DFT results

When Pm3̄m VRh₃(100) grown on Pnnm RuAs₂(101), lattice match 2 is calculated with r2SCAN+rVV10, the shortest nearest-neighbour distance across the interface is 2.39 Å and the interface dipole potential step ΔV is 0.263 eV. We ran r2SCAN+rVV10 on Pm3̄m PrHg(100) grown on Pbam PbZrO₃(001) and found that its shortest nearest-neighbour distance across the interface is 2.36 Å and its interface dipole potential step ΔV is 0.265 eV. We ran r2SCAN+rVV10 on Pa3̄ FeS₂(100) grown on Fd3̄m Si(100) and found that its work of interfacial separation is 1.57 J m⁻², its shortest nearest-neighbour distance across the interface is 2.35 Å and its interface dipole potential step ΔV is -0.0333 eV. We ran r2SCAN+rVV10 on F-43m ZnSe(100) on Fdd2 Sr3P4(100), fit 3 and found that its shortest nearest-neighbour distance across the interface is 2.26 Å.